{"compound": "rutile-type calcium bromide(001) slab", "space_group": "P42/mnm, tetragonal", "system": "film thickness 11.0 Å", "method": "PBEsol+D3", "electron affinity (EA) [eV]": 2.11}
{"compound": "Cu2InGaO4", "space_group": "P-3m1, trigonal", "system": "Pb substituting for Ga, site fraction 1/4", "method": "DFT-PBE", "cell parameter a [Å]": 3.280, "c lattice constant [Å]": 11.66, "doped-site bond distance d_avg, averaged over the 6 nearest neighbours [Å]": 2.341, "ΔV/V (per-atom volumes) [%]": 5.649}
{"compound": "Li2PNO2", "space_group": "Cmc21", "system": "Si substituting for P, 1 in 6", "method": "DFT-PBE", "total spin magnetic moment of the cell [Bohr magnetons]": 1, "highest spin moment of any atom [Bohr magnetons]": 0.388}
{"compound": "NiAs-type NiBi", "space_group": "P63/mmc", "system": "neutral H interstitial, 32-atom cell, Ni-rich", "method": "DFT (LDA)", "remark": "doubtful: it includes the strain energy of another functional's geometry", "formation energy E_f [eV]": -0.10}
{"compound": "tetragonal tungsten disilicide", "space_group": "I4/mmm, tetragonal", "system": "vanadium substituting for W, 11.1% V doping", "method": "DFT (LDA)", "electronic density of states near the Fermi level (within about 0.4 eV) [states/eV per atom]": 0.184}
{"compound": "ZrTiNbN3(010) slab", "space_group": "Imm2, orthorhombic", "system": "film thickness 4.4 Å", "method": "DFT-PBE", "electronic density of states near the Fermi level (within about 0.2 eV) [states/eV per atom]": 0.511}
{"compound": "Sr2SeS(110) slab", "space_group": "P4/mmm, tetragonal", "system": "film thickness 6.2 Å", "method": "DFT (LDA)", "IP [eV]": 4.40}
{"compound": "Ga2NP", "space_group": "P3m1, trigonal", "system": "Ge substituting for P, site fraction 1/9", "method": "revTPSS", "electronic density of states near the Fermi level (within about 0.4 eV) [states/eV per atom]": 0.113}